Calculated properties

Calculations on the R3m phase of InGaZnO4 with antimony impurities occupying 6.25% of the gallium lattice sites (7.7×10²⁰ per cm³) (Ga and Zn on distinct layers, neutral supercell dopants, host r2SCAN lattice constants, 3m site symmetry, SOC neglected) with TASK on r2SCAN geometries (remark: not checked against measurements; another form is close in energy, and other methods may prefer it) yield a computed mean energy of the Sb s level in the gap (above the valence band edge) of 1.91 eV, a computed bottom of the Sb s level in the gap (above the valence band edge) of 1.71 eV, a computed top of the Sb s level in the gap (above the valence band edge) of 1.96 eV, a filling of the Sb s level in the gap of 100 % and a share on Sb of the Sb s level in the gap of 32 %.
Calculations on Sb-doped MgZnO2 (Pmc2₁) with 3.12% of the Zn sites replaced by Sb (6.6×10²⁰ cm⁻³) (ordered (non-random) alloy, ordered array of neutral dopants, undoped-host r2SCAN cell, site point group Cs, SOC off) with r2SCAN (remark: not checked against measurements; another form is close in energy, and other methods may prefer it) yield a computed mean energy of the Sb s level in the gap (above the valence band edge) of 1.21 eV, a computed bottom of the Sb s level in the gap (above the valence band edge) of 1.11 eV, a computed top of the Sb s level in the gap (above the valence band edge) of 1.24 eV, a filling of the Sb s level in the gap of 100 % and a share on Sb of the Sb s level in the gap of 29 %.